Formula; System; Method; Remark; Result
layered hexagonal (held flat) Al0.75Sc0.25N with Zn on 2.08% of the cation sites and Si on 2.08% of the cation sites; stress-free, one quasi-random Al34Sc12SiZnN48 cell; DFT-LDA; not checked against measurements; "a 3.374 Å; c-axis length 4.203 Å"
AlN (wurtzite), Y content 16.7% of cation sites; (0001) layer biaxially strained by +2%, one Al₄₀Y₈N₄₈ quasirandom cell, no configurational averaging; DFT-LDA; not checked against measurements; "a 3.270 Å; c-axis length 4.939 Å"
zinc blende Al₀.₈₃Sc₀.₁₇N doped with 4.17% Gd on the cation sites; fully relaxed, single Al₃₈Sc₈Gd₂N₄₈ SQS; DFT-LDA; not checked against measurements; a 4.456 Å
oxygen-deficient Al-doped rutile TiO₂ (2 Ti-site Al and 1 O vacancy in 8 f.u.); single stress-free SQS cell, Cm, axes as in undistorted rutile, a ≤ b; r2SCAN+rVV10; not checked against measurements; "lattice constant a 4.555 Å; length of lattice vector b 4.555 Å; cell length c 2.941 Å; cell volume divided by the number of formula units 30.49 Å³; largest cell-angle deviation Δθ_max from 90° 2.1 °"
polar orthorhombic (Pca21) HfO₂ with Mg on 3.12% of the cation sites and compensating vacancies on 1.56% of the O sites; (001) layer biaxially strained by +2%, one Hf₃₁MgO₆₃ quasirandom cell, no configurational averaging; DFT (PBEsol); not checked against measurements; "a 5.325 Å; unit-cell dimension along the b axis 5.116 Å; c-axis length 4.996 Å"
Sr₃Ti₂O₇:Hf (Ruddlesden-Popper structure, 2 Hf in place of Ti per 2 f.u.); lowest arrangement found, stress-free, space group Cc, the ideal Ruddlesden-Popper cell's axes a ≤ b; DFT (PBEsol); not checked against measurements; "lattice constant a 3.978 Å; length of lattice vector b 3.978 Å; cell length c 20.615 Å; cell volume divided by the number of formula units 163.13 Å³; mean octahedron–anion–octahedron bond angle 163.7 °; largest cell-angle deviation Δθ_max from 90° 0.2 °"
wurtzite AlN with 16.7% Mg and 16.7% Zr on the cation sublattice; (0001) layer biaxially strained by +3%, one Al₃₂Mg₈Zr₈N₄₈ quasirandom cell, no configurational averaging; DFT (PBEsol); not checked against measurements; "a 3.348 Å; c-axis length 4.828 Å"
wurtzite AlN with 8.33% Mg and 8.33% Zr on the cation sublattice; (0001) layer biaxially strained by +2%, one Al₄₀Mg₄Zr₄N₄₈ quasirandom cell, no configurational averaging; r2SCAN meta-GGA; not checked against measurements; "a 3.242 Å; c-axis length 4.932 Å"
AlN with dual cation substitution by Li (16.7%) and V (16.7%) in the layered-hexagonal (h-BN-type) phase, layers held planar; fully relaxed, single Al₃₂Li₈V₈N₄₈ SQS; DFT (PBEsol); "not checked against measurements; an electronic state is unsure"; "a 3.322 Å; c-axis length 4.135 Å"
polar orthorhombic (Pca21) ZrO2 with Mg on 3.12% of the cation sites and compensating vacancies on 1.56% of the O sites; (111) film at -3% biaxial strain, one quasi-random Zr31MgO63 cell; DFT (PBEsol); not checked against measurements; "a 5.182 Å; unit-cell dimension along the b axis 5.009 Å; c-axis length 5.036 Å"
GaN with dual cation substitution by Zn (8.33%) and Si (8.33%) in the layered-hexagonal (h-BN-type) phase, layers held planar; fully relaxed, single Ga₄₀Zn₄Si₄N₄₈ SQS; r2SCAN meta-GGA; not checked against measurements; "a 3.292 Å; c-axis length 4.688 Å"
polar orthorhombic (Pca21) HfO₂ with La on 6.25% of the cation sites and Mo on 3.12% of the cation sites; fully relaxed, single Hf₂₉La₂MoO₆₄ SQS; DFT (PBEsol); not checked against measurements; "a 5.260 Å; unit-cell dimension along the b axis 5.060 Å; c-axis length 5.080 Å"
polar orthorhombic (Pca21) HfO₂ with Al on 12.5% of the cation sites and compensating vacancies on 3.12% of the O sites; (111) layer biaxially strained by -2%, one Hf₂₈Al₄O₆₂ quasirandom cell, no configurational averaging; DFT-LDA; "not checked against measurements; a more distorted form of the stress-free polar phase is lower"; "a 5.133 Å; unit-cell dimension along the b axis 4.898 Å; c-axis length 4.936 Å"
polar orthorhombic (Pca21) Hf₀.₅Zr₀.₅O₂ with Fe on 18.8% of the cation sites and compensating vacancies on 4.69% of the O sites; fully relaxed, single Hf₁₃Zr₁₃Fe₆O₆₁ SQS; DFT (PBEsol); not checked against measurements; "a 5.199 Å; unit-cell dimension along the b axis 5.010 Å; c-axis length 5.040 Å"
polar orthorhombic (Pca2_1) ZrO₂, La on 6.25% of cation sites, compensating O vacancies on 1.56% of O sites, uncompensated O vacancies on 3.12% of O sites; fully relaxed, single Zr₃₀La₂O₆₁ SQS; r2SCAN meta-GGA; not checked against measurements; "a 5.302 Å; unit-cell dimension along the b axis 5.098 Å; c-axis length 5.131 Å"
perovskite compound SrZrO₃; stress-free Pnma crystal, a ≤ b ≤ c along the pseudocubic cell edges; DFT (PBEsol); -; "lattice constant a 4.082 Å; length of lattice vector b 4.093 Å; cell length c 4.093 Å; cell volume divided by the number of formula units 68.39 Å³"